DFT results

## cubic TiTcPtAl (F$\bar{4}$3m)
mTASK results
remark: doubtful
electron effective mass: 0.16 electron masses

## cubic LiNbFeSn (F$\bar{4}$3m)
MGGAC results
electron effective mass: 0.44 electron masses